DFT results

With DFT (PBEsol), we obtain for CoPSe (P21/c) (+1.2% biaxial strain in the (100) plane) a volume of 15 Å³ per atom.
With r²SCAN+rVV10, we obtain for ZrPtS3Se (Pm) a volume of 22 Å³ per atom.
With r²SCAN+D3(BJ), we obtain for Nb2GeSTe (P3m1) a volume of 21 Å³ per atom.
Calculations on Mn2Ti3AlS8 (R-3m) with PET-OMat-S (machine-learned potential) yield a volume of 19 Å³ per atom.